{"compound": "HfZrO4", "space_group": "Pc", "system": "(010) surface, 10.1 Å film", "method": "DFT-PBEsol", "surface energy [J/m2]": 1.89}
{"compound": "FeNiB₂(010) surface", "space_group": "Pmn2₁", "system": "5.1 Å thick film", "method": "revPBE", "remark": "doubtful: it includes the strain energy of another functional's geometry", "surface energy [J/m2]": 2.40}